## Nb2CN [P-6m2], neutral C-on-N antisite, 32-atom cell
vdW-DF-C09 results
density of states within about 0.4 eV of the Fermi level: 0.420 states/eV per atom

## TiRu2Ni2Al3 [Cm], Sc substituting for Ti, 1 in 4
r²SCAN+rVV10+SOC results
density of states within about 0.4 eV of the Fermi level: 0.408 states/eV per atom

## Ga<sub>4</sub>Zr<sub>8</sub>CN<sub>3</sub> [P-3m1], neutral missing Zr atom (VZr) (site 3 of 4), 48-atom supercell
r²SCAN+SOC results
density of states within about 0.4 eV of the Fermi level: 0.350 states/eV per atom

## MgCaBa [C2/m]
SG4 results
density of states within about 0.4 eV of the Fermi level: 1.251 states/eV per atom

## monoclinic CoNiPtSi3 [Pm, monoclinic]
WC results
density of states within about 0.4 eV of the Fermi level: 0.267 states/eV per atom

## Co4Ga [I4/m]
LDA results
density of states within about 0.4 eV of the Fermi level: 1.379 states/eV per atom
spin polarisation near the Fermi level: -42.30 %
largest spin moment on one atom: 1.220 μB

## ordered Hf<sub>0.75</sub>Ti<sub>0.25</sub>SSe [P-3m1]
rVV10 results
density of states within about 0.4 eV of the Fermi level: 0.196 states/eV per atom

## AlCuAg<sub>2</sub> [P2/m]
LDA results
density of states within about 0.4 eV of the Fermi level: 0.289 states/eV per atom

## delta-AuSn [P63/mmc], Ti substituting for Sn, 25% Ti
r²SCAN results
density of states within about 0.4 eV of the Fermi level: 0.527 states/eV per atom

## hexagonal close-packed Ru, substitutional Ta (TaRu), site fraction 1/36
PBEsol results
density of states within about 0.4 eV of the Fermi level: 0.806 states/eV per atom

## Ti2Mo2S5Te3 [P3m1], neutral S vacancy (site 4 of 5), 36-atom cell
r²SCAN+SOC results
density of states within about 0.4 eV of the Fermi level: 0.485 states/eV per atom

## Co<sub>4</sub>Hf<sub>3</sub>Ge<sub>2</sub>Si<sub>2</sub> [C2/m], Hf-site vanadium (6-fold site), site fraction 1/9
PBEsol results
density of states within about 0.4 eV of the Fermi level: 0.669 states/eV per atom